At the r2SCAN+rVV10 level, the band of the O-H stretch of OH bonded to Hf and Si (one mode per cell) at the reacting site after the step O-HfCl3* + MeNH2 → O-HfCl2(NHMe)* + HCl (earlier: HfCl4 binds at O-H and loses Cl as HCl) on Q³ α-cristobalite SiO2(101) surface (4.9 SiOH nm⁻²) (1.6 nm² cell) (remark: the product may have lower forms) shows an average length of the stretching bonds of 0.971 angstrom and a Cartesian harmonic force constant k coupling the two atoms along their bond of 45.7 eV/Å².

According to rev-vdW-DF2 on r2SCAN+rVV10 geometries, the reaction Hf-O + NH3 → Hf-NH2 + H-O of one molecule with one Hf-O bond in amorphous La2Hf2O7 (at one 1.99 Å bond picked for a low product, with the attacked Hf bonded to 5 O, and the leaving O to 2 Hf and 2 La at angles of 95°, 124° and 127° to the bond) (remark: barely checked against measurements; a learned potential made the glass; other bonds change too; probably about 0.2 eV too low, to judge by coupled cluster on molecules; the search is unsure in glasses with a metal; the attacked bond doesn't fully break; a higher saddle may lie on the way) has an energy of the activated complex relative to the free gas and the bare glass of 1.07 eV.

At the RPBE//rev-vdW-DF2 level, *CH3C(CH2)O → *CH2C(CH2)O + *H over Pt(111) shows an activation energy from the adsorbed reactant of 1.09 eV.

At the transition-state theory on rev-vdW-DF2 with r2SCAN+rVV10's prefactor level, a single Si adatom on Ru(0001), with a full layer of H in fcc hollows (remark: the same calculation in r2SCAN+rVV10 missed its lab check on barriers) shows a single-path hopping rate in the most favourable direction at 25 °C of 12 s⁻¹, a single-path hopping rate in the most favourable direction at 100 °C of 2900 s⁻¹, a single-path hopping rate in the most favourable direction at 250 °C of 1.5e+06 s⁻¹ and a single-path hopping rate in the most favourable direction at 400 °C of 4.8e+07 s⁻¹.

According to binary-encounter-Bethe (BEB) theory on G0W0 levels//ωB97X-D3(BJ), gaseous AlH(SiMe3) (name: hydrido(trimethylsilyl)aluminium) (remark: not checked against measurements) has a total electron impact ionisation cross-section at 8 eV of 0.233 Å², a total electron impact ionisation cross-section at 10 eV of 0.906 Å², a total electron impact ionisation cross-section at 12 eV of 2.01 Å², a total electron impact ionisation cross-section at 15 eV of 4.28 Å², a total electron impact ionisation cross-section at 20 eV of 8.80 Å² and a total electron impact ionisation cross-section at 30 eV of 14.3 Å².

According to HSE06 on r2SCAN geometries, an O atom (bonded to 2 In and 2 Ga at 1.88 to 2.34 Å) in amorphous oxide with a metal composition of In:Ga:Zn = 3:2:1 (defect-free, quenched sample 7) (remark: such values missed their lab check; a learned potential made the glass) has a C_Q (e²qQ/h) of ¹⁷O of 3.19 MHz.

According to HSE06, the Na-vacancy pair (Na_Mg–V_Mg) in B1 MgO (charge -1, spin 1, about C2v symmetry, nucleus: O with 5 Mg at 2.02 to 2.07 Å, 3.08 Å from the atom with the most spin, mean of 2 alike) has a principal component of A(¹⁷O) with the smallest absolute value of -0.23 MHz, an intermediate-magnitude principal value of the ¹⁷O hyperfine tensor of 1.46 MHz, an oxygen-17 hyperfine interaction tensor eigenvalue farthest from zero of -13.4 MHz and a core contribution to the ¹⁷O Fermi contact term of 4.46 MHz.

At the ωB97X-D3(BJ) level, Ir(OH)2F4 + H2O → Ir(OH)3F3 + HF (gas-phase protonolysis) shows an Ir-O bond length in the first product (bond formed by the reaction) of 1.87 angstrom, a Mayer bond order of the new Ir-O bond in the first product of 1.14, an Ir Hirshfeld charge (first product) of 0.76 e, a newly formed H–F bond distance in product 2 of 0.93 angstrom and a Mayer bond index for the H-F bond formed in the second product of 0.97.